Calculated properties

| Formula | Space group | Case | Functional | V/N [Å^3/atom] |
|---|---|---|---|---|
| Ca2N3P | Cmc2_1 | - | r2SCAN meta-GGA | 14 |
| Ca2HLa2Ni6 | Cm | no spin | r2SCAN meta-GGA | 17 |